At the Boltzmann equation in PET-MAD, on a structure that the potential relaxed and DFT didn't level, AcMoN3 (R3c) (temperature: 300) shows a mean lattice thermal conductivity κL at room temperature (BTE, machine learning potential) of 5.29 W/m·K, a phonon thermal conductivity in the direction of highest conductivity at room temperature from Boltzmann transport calculations with an ML potential of 5.50 W/m·K, a κL along the lowest-κ direction at room temperature (MLIP, BTE) of 4.86 W/m·K, a ratio of maximum to minimum directional lattice thermal conductivity at room temperature from the Boltzmann transport equation with a machine learning interatomic potential of 1.13, an isotropic average of κl at room temperature in the absence of isotopic disorder (MLFF-based Boltzmann transport calculation) of 5.31 W/m·K and a phonon ⟨Γ/ω⟩ at room temperature (MLIP, BTE) of 2.49 %. According to Boltzmann equation in PET-MAD, on a structure that the potential relaxed and DFT didn't, CuO2Rh (R-3m) (temperature: 300) has a mean lattice thermal conductivity κL at room temperature (BTE, machine learning potential) of 49.55 W/m·K, a phonon thermal conductivity in the direction of highest conductivity at room temperature from Boltzmann transport calculations with an ML potential of 49.86 W/m·K, a κL along the lowest-κ direction at room temperature (MLIP, BTE) of 48.93 W/m·K, a ratio of maximum to minimum directional lattice thermal conductivity at room temperature from the Boltzmann transport equation with a machine learning interatomic potential of 1.02, an isotropic average of κl at room temperature in the absence of isotopic disorder (MLFF-based Boltzmann transport calculation) of 50.63 W/m·K and a phonon ⟨Γ/ω⟩ at room temperature (MLIP, BTE) of 2.99 %.